Computed values

- AlGa2Sc3N6 (Cm), neutral V(Ga) defect (site 1 of 2), 36-atom cell: DFT (r2SCAN) mean outward shift of the defect site's first shell of neighbours 0.264 Å, largest shift of a host atom 0.339 Å
- InScO3 (R-3), (0001)-oriented surface, 19.1 Å film: DFT (r2SCAN) surface energy 1.37 J/m²
- PtNiGeSi (Pmn21), (100) surface, 3.5 Å film: DFT (PBE) work function 4.82 eV
- ordered Sn0.5Si2.5C (Cm): DFT (PBE) energy of formation 0.31 eV per atom
- MoNbSe3Te (P3m1): DFT-LDA volume 21.4 Å³ per atom
- AlGaO3 (R3c), (11-20)-oriented surface, 9.9 Å film: HSE06@PBE electron affinity 4.62 eV
- ordered Al0.5In0.5N (P-4m2): DFT (PBE) volume 13.2 Å³ per atom
- NbTa2C3 (I4/mmm): PET-OMAD-S (machine-learned potential) volume 11.0 Å³ per atom